Ca₂PbSnTe₄ (R-3m), temperature: 900, bands: hse06, carriers: holes, doping: 19 by phonons at Γ and the response to a field (r²SCAN+rVV10) -> static dielectric constant ε_s (AMSET input) 32.8, effective polar-optical-phonon (POP) energy 18 meV
Mg6Se5S (C2/m) by phonons at Γ and the response to a field (r²SCAN) -> static dielectric constant ε_s (AMSET input) 17.2, effective polar-optical-phonon (POP) energy 40 meV
CuAu-ordered copper gallium sulfide (P-4m2) by phonons at Γ and the response to a field (r²SCAN) -> static dielectric constant ε_s (AMSET input) 9.9, effective polar-optical-phonon (POP) energy 38 meV
TlTeI₃ (P1) by phonons at Γ and the response to a field (r²SCAN+rVV10) -> static dielectric constant ε_s (AMSET input) 17.3, effective polar-optical-phonon (POP) energy 10 meV
Li₂SnS₃ (C2/c) by phonons at Γ and the response to a field (r²SCAN) -> static dielectric constant ε_s (AMSET input) 21.1, effective polar-optical-phonon (POP) energy 42 meV
ZnInAsTe (R3m) by phonons at Γ and the response to a field (r²SCAN) -> static dielectric constant ε_s (AMSET input) 13.3, effective polar-optical-phonon (POP) energy 25 meV
kesterite-type copper zinc germanium sulfide by phonons at Γ and the response to a field (r²SCAN+rVV10) -> static dielectric constant ε_s (AMSET input) 10.3, effective polar-optical-phonon (POP) energy 39 meV
Ag₂ZnSiS₄ (I-4) by phonons at Γ and the response to a field (r²SCAN+rVV10) -> static dielectric constant ε_s (AMSET input) 8.4, effective polar-optical-phonon (POP) energy 35 meV
CoScTe (F-43m) by phonons at Γ and the response to a field (r²SCAN) -> static dielectric constant ε_s (AMSET input) 24.3, effective polar-optical-phonon (POP) energy 33 meV
MgCdGe₂P₄ (I-4) by phonons at Γ and the response to a field (r²SCAN) -> static dielectric constant ε_s (AMSET input) 11.8, effective polar-optical-phonon (POP) energy 43 meV
LaRhTeO6 (P-31c) by phonons at Γ and the response to a field (r²SCAN+rVV10) -> static dielectric constant ε_s (AMSET input) 13.4, effective polar-optical-phonon (POP) energy 45 meV
Sr₅P₈ (C2/m) by phonons at Γ and the response to a field (r²SCAN+rVV10) -> static dielectric constant ε_s (AMSET input) 17.1, effective polar-optical-phonon (POP) energy 23 meV
HgCd₃S₄ (Pmn2₁) by phonons at Γ and the response to a field (r²SCAN) -> static dielectric constant ε_s (AMSET input) 11.0, effective polar-optical-phonon (POP) energy 29 meV
HgCd₂Se₂S (Cmc2₁) by phonons at Γ and the response to a field (r²SCAN+rVV10) -> static dielectric constant ε_s (AMSET input) 12.4, effective polar-optical-phonon (POP) energy 22 meV
CuBe₂GaTe₄ (I-4), temperature: 300, bands: hse06, carriers: holes, doping: 19 by phonons at Γ and the response to a field (r²SCAN+rVV10) -> static dielectric constant ε_s (AMSET input) 10.3, effective polar-optical-phonon (POP) energy 31 meV
CaGa₄O₇ (C2/c) by phonons at Γ and the response to a field (r²SCAN) -> static dielectric constant ε_s (AMSET input) 10.0, effective polar-optical-phonon (POP) energy 51 meV
Hf₂ZrN₄ (Cmcm) by phonons at Γ and the response to a field (r²SCAN) -> static dielectric constant ε_s (AMSET input) 59.2, effective polar-optical-phonon (POP) energy 64 meV
Pb₅Ti₅O₁₄ (P1) by phonons at Γ and the response to a field (r²SCAN+U) -> static dielectric constant ε_s (AMSET input) 44.8, effective polar-optical-phonon (POP) energy 45 meV
CuCd₂GaTe₄ (I-42m) by phonons at Γ and the response to a field (r²SCAN) -> static dielectric constant ε_s (AMSET input) 12.3, effective polar-optical-phonon (POP) energy 20 meV
tin disulfide (Fd-3m) by phonons at Γ and the response to a field (r²SCAN) -> static dielectric constant ε_s (AMSET input) 12.6, effective polar-optical-phonon (POP) energy 33 meV
SrTe₂ (I4/mcm) by phonons at Γ and the response to a field (r²SCAN+rVV10) -> static dielectric constant ε_s (AMSET input) 12.0, effective polar-optical-phonon (POP) energy 18 meV
Ag₂Ga₂TeSe₃ (C2) by phonons at Γ and the response to a field (r²SCAN+rVV10) -> static dielectric constant ε_s (AMSET input) 10.9, effective polar-optical-phonon (POP) energy 24 meV
cubic distrontium silicide (Fm-3m), temperature: 900, bands: hse06, carriers: electrons, doping: 19 by phonons at Γ and the response to a field (r²SCAN) -> static dielectric constant ε_s (AMSET input) 16.1, effective polar-optical-phonon (POP) energy 30 meV
Tl2HfTe3 (P21/m) by phonons at Γ and the response to a field (r²SCAN+rVV10) -> static dielectric constant ε_s (AMSET input) 28.1, effective polar-optical-phonon (POP) energy 14 meV